Calculated properties

hafnium titanium carbide Hf6TiC7 (R-3m, no. 166), neutral C monovacancy (V_C) (site 1 of 4), 42 atoms/cell by r²SCAN-L => density of states within about 0.4 eV of the Fermi energy 0.164 states/eV per atom
La2Ag4ZnGa3 (P-4m2), neutral Ga-on-Ag antisite (site 1 of 3), 30-atom cell by PBEsol => density of states within about 0.4 eV of the Fermi energy 0.597 states/eV per atom
AgCuBiO4 (Imma) by LDA => density of states within about 0.4 eV of the Fermi energy 0.468 states/eV per atom, largest single-site spin moment (m_max) 0.000 μ_B
Sc-Ir-Sn compound Sc2Ir3Sn2 (R3m, no. 160), neutral Sn-on-Ir antisite (Sn_Ir) (site 2 of 3), 28 atoms/cell by SOGGA => density of states within about 0.4 eV of the Fermi energy 0.310 states/eV per atom
Mn2Zr2CGe2 (I4/mmm, no. 139) by PBEsol => density of states within about 0.4 eV of the Fermi energy 0.690 states/eV per atom, spin polarization near the Fermi level -7.35 %, largest single-site spin moment (m_max) 0.930 μ_B
lanthanum titanium manganese boride La2Ti3MnB4 (C222, no. 21) by SOGGA11 => density of states within about 0.4 eV of the Fermi energy 0.878 states/eV per atom
1T'-TaTe2 (C2/m) by HSE06+D3(BJ) => density of states within about 0.4 eV of the Fermi energy 0.265 states/eV per atom
V-Ag compound V3Ag2 (I4/mmm, no. 139) by r²SCAN+rVV10 => density of states within about 0.4 eV of the Fermi energy 0.765 states/eV per atom